Computed values

Within ωB97M-V//ωB97X-D3(BJ), gaseous Ru(CO)3(NCMe) (name: (acetonitrile)tricarbonylruthenium) is found to have a C 2p weight in the excess-electron MO of the relaxed anion of 36 %, a Ru 4d weight in the excess-electron MO of the relaxed anion of 26 %, an O 2p weight in the excess-electron MO of the relaxed anion of 12 %, a C 2s weight in the excess-electron MO of the relaxed anion of 8 %, an excess-electron orbital weight outside the occupied free-atom shells (relaxed anion) of 12 % and a root-mean-square radius of the excess electron's orbital at the optimized anion geometry of 2.3 Å.
gaseous IrCp(C2H4)(CO) (name: carbonyl(cyclopentadienyl)(ethylene)iridium) was studied in ωB97M-V//ωB97X-D3(BJ) (remark: the ion is at best metastable), where its C 2p weight in the excess-electron MO of the relaxed anion equals 44 %, its Ir 5d weight in the excess-electron MO of the relaxed anion equals 23 %, its O 2p weight in the excess-electron MO of the relaxed anion equals 16 %, its C 2s weight in the excess-electron MO of the relaxed anion equals 9 %, its excess-electron orbital weight outside the occupied free-atom shells (relaxed anion) equals 8 % and its root-mean-square radius of the excess electron's orbital at the optimized anion geometry equals 2.2 Å.